First-principles data

Formula, Space group, Theory, Static εr
MgFeGa4O8, Cm, r2SCAN+U and HSE06, 10.6